DFT results

Task: estimate the r2SCAN result for an In atom (bonded to 5 O; 3.24 Å from the defect) at interstitial H (charge -1; as a hydroxyl; nearest metals Zn at 2.4 Å, In at 2.6 Å, In at 2.6 Å, Zn at 2.8 Å and In at 3.2 Å) in amorphous InGaZnO4 (remark: not checked against measurements; a learned potential made the glass; it may ionize in a larger cell; metals trap two of the electrons, and in HSE06 such forms are almost never as stable as charge +1; includes a lasting rearrangement of the glass; without the cell's charged background, about 0.2 eV higher per unit of positive charge; with the core hole its sign may differ).
Answer: ΔEB(In 1s, initial state) with respect to the pristine-film In average -0.33 eV and defect-induced initial-state shift in the In 1s binding energy of the same atom -0.20 eV